(10-10)-oriented trigonal TiMoN$_2$ surface (P-3m1), slab thickness = 4.9 Å by PET-MAD-S 1.6 (machine-learned potential) → γ$_{surf}$ 1.95 J/m^2
(11-20)-oriented rhombohedral InGa$_2$Al$_2$As$_5$ surface (R3m), slab thickness = 4.0 Å by PET-MAD-S 1.6 (machine-learned potential) → γ$_{surf}$ 0.57 J/m^2